| compound | space group | functional | mixing enthalpy with respect to F-43m SiGe and F-43m SnGe [meV atom⁻¹] |
|---|---|---|---|
| SnSiGe2 | P-4m2 | SevenNet-0 (machine-learned potential) | 23.55 |